DFT results

DFT-HSE06 run on Ag2PdO2 (space group Immm) finished: magnetic moment = 0.00 μB per atom
r²SCAN+rVV10 run on lithium boronitride (Li3BN2) (space group P42/mnm) finished: density = 1.80 g/cm³, energy above competing phases = -201 meV/atom, cohesive energy = 4.44 eV/atom; vs expt.: Li3BN2 (α, tetragonal, P42212): density 1.747 g/cm³ (calculated from X-ray cell)